Computed values

Crystal  Symmetry  Case  Theory  Remark  Result
CaF2  Fm-3m  vacancy of F, net spin 1 μB at charge 0 and 0 μB at charge -1  DD-r²SCAN  such values missed their lab check  vertical luminescence energy for conduction-band electron capture, initial defect charge 0 0.42 eV; optical ionization energy (vertical) for electron detrapping from charge -1 3.05 eV; vertical luminescence energy for valence-band hole capture, initial defect charge -1 9.72 eV; vertical photoionisation energy for hole release from charge state 0 12.35 eV
the reaction MoHCp(CO)3* → MoCp(CO)3* + H* on Mo(110) precovered with 9.1 NH per nm²  -  1.75 nm² cell  rev-vdW-DF2  this method missed its lab check on clean surfaces' barriers; the layer has a lower arrangement that the search missed; no saddle was found on the path  maximum energy along the proposed reaction path, relative to the gas-phase reactant -4.01 eV; highest energy along the proposed pathway minus the clean-surface value, both relative to the gas phase 1.46 eV
Ru  P6₃/mmc, #194  randomly distributed substitutional Mo on Ru sites, 3.1 defects per 100 lattice sites  GGA-PBEsol  -  typical nearest-neighbor distance d(Mo–Mo) 3.72 Å; typical distance d(Mo–Ru) to the closest Ru atom 2.63 Å; typical nearest-neighbor distance d(Ru–Ru) 2.62 Å
clean Nb(110) surface after uptake of 6.5 S atoms/nm²  -  0.92 nm² supercell  r²SCAN+rVV10  -  mean net atomic charge (Bader) before modification, surface Nb that gains 2 added S neighbours -0.10 e; mean Bader charge of surface Nb bonded to 2 added S, after modification 0.51 e; average initial length of the Nb–Nb back bonds left unbroken by the modification, for surface Nb atoms that bond to 2 added S 2.827 Å; mean interatomic distance along intact Nb–Nb back bonds in the modified surface, for surface Nb binding 2 added S 2.870 Å
GaN  -  pair made of gallium-site boron and gallium-site manganese, charge +1, C1 symmetry, local vibrational mode: the 6th highest of 10, mostly of atoms other than the defect's B, in a phonon gap  r2SCAN meta-GGA  -  largest single-atom fractional contribution to the kinetic energy of the mode among 3 nearby nitrogen atoms 0.20; fraction of the mode's kinetic energy on a nearby N atom (2nd largest contribution among 3 such atoms) 0.12; fractional contribution to the mode's kinetic energy from the larger contributor of 2 nitrogen atoms 1.65 Å from the defect's boron 0.12; modal KE fraction (nearby N, 3rd highest value of 3) 0.11; KE(N)/KE(mode) for N at 1.65 Å from defect B (lower ratio of 2 such atoms) 0.07; fractional contribution to the mode's kinetic energy from the larger contributor of 2 nitrogen atoms 1.67 Å from the defect's boron 0.07
amorphous TeO₂ network  -  reaction Te-O + NH3 → Te-NH2 + H-O of one molecule with one Te-O bond, attack at the Te of one TeO4 unit, 1.99 Å bond taken as typical, leaving O shared by 2 Te with a bridging angle of 126°  r²SCAN+rVV10  a learned potential made the glass; other bonds change too  ZPE correction to ΔE_rxn (relative to the separated gas molecule and glass) 0.11 eV
amorphous SnO₂ network  -  one H2 molecule, at one cell's bottleneck, in a ring of 4 Sn and 4 O atoms, centred 1.57 Å from the nearest atom of the undisturbed glass, closest contact H to O 1.82 Å  rev-vdW-DF2 on r²SCAN+rVV10 geometries  not checked against measurements; a learned potential made the glass; bonds of the glass change; for the intact gas, which may also react with the glass  permeation energy barrier ΔE_perm (top of the easiest pathway through the glass, with the free gas as zero) 2.04 eV; migration energy Em (deepest site to the peak of the lowest-barrier path across the glass) 1.57 eV
a-Ga-Zn-O (cation ratio Ga:Zn = 1:5)  -  O atom (bonded to 1 Ga and 2 Zn; to 1 Ga and 3 Zn without the defect; 3.37 Å from the defect) at an O vacancy (charge +2; the missing O was bonded to 4 Zn; nearest metals Zn at 2.0 Å, Zn at 2.2 Å, Zn at 2.6 Å, Zn at 2.9 Å and Zn at 3.3 Å)  HSE06 on r²SCAN geometries  such values missed their lab check; a learned potential made the glass; the sign means little, as η is near 1  nuclear quadrupole coupling constant C_Q of ¹⁷O -4.97 MHz
CHC(O)CHCC on the (100) surface of rhodium  -  -  rev-vdW-DF2  -  net adsorbate charge (Bader partitioning of the electron density) -0.86 e; adsorption-induced work function shift Δφ for a surface area of 1.16 nm² per adsorbate -0.21 eV; highest harmonic vibrational frequency of the adsorbate 3074 cm-1
Ni₂Si  Pnma, #62  nickel-site copper, most stable of the symmetry-inequivalent sites  optB86b-vdW on r²SCAN geometries  not checked against measurements  solution energy of Cu relative to bulk Cu and bulk Ni 0.81 eV
amorphous Nb₂O₅ network  -  reaction Nb-O + H2 → Nb-H + H-O of one molecule with one Nb-O bond, minimum over the sampled bonds of this type  PBE0-D3(BJ) on r²SCAN+rVV10 geometries  barely checked against measurements; a learned potential made the glass; probably about 0.2 eV too low, to judge by coupled cluster on molecules; the search is unsure in glasses with a metal; reducing the cations instead may be far more favourable; the attacked bond doesn't fully break  transition state energy ETS (referenced to the free gas and pristine glass) 0.66 eV
reaction SiH₃N(CH₃)₂* → N(CH₃)₂* + SiH₃* on Si-terminated tetragonal MoSi₂(112) precovered with 16.9 Si per nm²  -  supercell area of 1.24 nm²  RPBE//rev-vdW-DF2  the surface itself rearranges; the layer has a lower arrangement that the search missed; the layer rearranges into a lower form than its reference  forward barrier Ea,fwd, referenced to the adsorbed reactant 0.54 eV
H₂* → 2 H* on Al-terminated Al₃Ta(110) at 10.0 C nm⁻² precoverage  -  supercell area of 1.4 nm²  optB88-vdW//rev-vdW-DF2  the same calculation in rev-vdW-DF2 missed its lab check on clean surfaces' barriers; the surface itself rearranges; counts from the reactant's rearranged layer; may include a further rebuilding of the surface; a lower path may have been missed  ETS − E(gas-phase reactant) 0.36 eV
saddle point for acidic hydrolysis of the Ta-O bond in TaO(OH)₂-OTaO(OH)₂, a cluster model of Ta₂O₅, by H₃O⁺ in water  -  4 further explicit waters, etchant at 1 mol/L, hydrolysis; at this point: Ta-O breaks  ωB97M-V/SMD//B3LYP-D4  -  Wiberg index of the scissile Ta–O bond to the leaving group 0.04
HfO₄Si  I4₁/amd, #141  hafnium-site copper, net spin moment: 4 μB for charge +1, 3 μB for charge 0  r2SCAN meta-GGA  the same atoms are lower as another defect; the spin is unsure; one charge would lose its carrier to a band  configuration-coordinate difference ΔQ between the q = +1 and q = 0 equilibrium geometries 0.65 amu^½ Å; maximum ionic displacement between the +1 and 0 charge states 0.02 Å
the third transition state in the aqueous cleavage of the Zr-O bond of Zr(OH)F2-OZr(OH)3 (a cluster model of ZrO2) by H2O2 (keeping its O-O bond)  -  3 further explicit waters, etchant at 1 mol/L, a path on which the metal first binds the new group; at this point: 2 H transfers  B3LYP-D4/C-PCM  -  Zr-O bond distance (bond to the leaving group) 2.099 Å; magnitude of the unstable-mode frequency 409 cm-1
AlGaSb₂  P-4m2, #115  aluminum-site potassium, ordered alloy  HSE06 hybrid DFT  a further charge may be stable  maximum stable charge state 0.00 e; lowest stable charge state -2 e
interstitial H near the interface of Si₃N₄ on the polar faces of Al₀.₂₅Ga₀.₇₅N  -  Al₀.₂₅Ga₀.₇₅N side of interface 2, 2.0 Å in, N face (000-1) against Si₃N₄, bonds to 1 N when q = +1, to 3 Al when q = -1  HISS  one site in one model; shallow levels aren't counted  lowest-energy charge state with the Fermi level at the Al₀.₂₅Ga₀.₇₅N valence band edge 1 e; stable defect charge state at EF = EC of Al₀.₂₅Ga₀.₇₅N -1 e
a-InGaZnO (In:Ga:Zn = 10:1:1)  -  In atom (bonded to 6 O; 3.60 Å from the defect) at an O vacancy (charge 0; the missing O was bonded to 2 Ga and 1 Zn; nearest metals Ga at 1.5 Å, Ga at 1.7 Å, Zn at 2.1 Å, Ga at 3.2 Å and In at 3.5 Å)  LAK on r²SCAN geometries  such values missed their lab check, which had only other elements; a learned potential made the glass; it may ionize in a larger cell; the sign means little, as η is near 1  ¹¹⁵In C_Q -172 MHz
aqueous Si(OH)₃-OB(OH)₂ + H2O reaction with NH₃ assistance (Si-O cleavage, borosilicate glass cluster model)  -  plus 3 explicit H2O, etchant conc. 1 M, proceeding associatively  r²SCAN-D4/SMD//B3LYP-D4  this method missed its lab check; the change with temperature is unreliable  log10 of the Eyring rate constant per bond (s⁻¹) at 80 °C and 1 M etchant 4.4
cubic O₃Sc₂  -  pair made of scandium-site aluminum and oxygen-site fluorine, lowest-energy structure taken separately for each charge  r2SCAN meta-GGA  not checked against measurements  minimum principal component of the elastic dipole tensor, charge state +1, Fermi level at the valence band maximum (positive for expansion) -10.2 eV; intermediate principal value of the elastic dipole tensor (positive = expansive) for charge state +1, Fermi level at the VBM -7.1 eV; largest eigenvalue of the defect force-dipole tensor at charge +1, with the Fermi level at the valence band edge (positive when the defect expands the lattice) -5.7 eV
monoclinic ZrO2  P21/c  Ca on Zr's site, charge -1, spin 1/2, about C1 symmetry, nucleus: O with 2 Zr at 2.12 to 2.22 Å and 1 Ca at 2.28 Å, with the most spin  r²SCAN on HSE06 geometries  this charge is never the stable one  ¹⁷O CQ -13.5 MHz; net unpaired spin inside the atomic Voronoi polyhedron 0.759 electrons
Ru at the Ir/TiN coincidence phase boundary with (111) planes facing each other and N-terminated TiN  -  A = 1.02 nm² per solute, coincidence lattice of 16:13 surface meshes, azimuthal rotation 13.9°, TiN strained by 0.8% and 0.8%  RPBE  not checked against measurements; an idealized interface, with no sites tried inside the TiN  E_seg at the most favorable segregation site, relative to a substitutional site in bulk Ir (negative if bound) 0.06 eV
gaseous MoCl(CO)3  -  name: tricarbonylchloromolybdenum  G0W0@ωB97X-D3(BJ)//ωB97X-D3(BJ)  not checked against measurements  BE of occupied level 13 (levels counted from the highest, degeneracies grouped) 18.8 eV; BE of occupied level 14 (levels counted from the highest, degeneracies grouped) 19.3 eV; BE of occupied level 15 (levels counted from the highest, degeneracies grouped) 19.6 eV; BE of occupied level 16 (levels counted from the highest, degeneracies grouped) 24.2 eV; BE of occupied level 17 (levels counted from the highest, degeneracies grouped) 34.8 eV; BE of occupied level 18 (levels counted from the highest, degeneracies grouped) 35.2 eV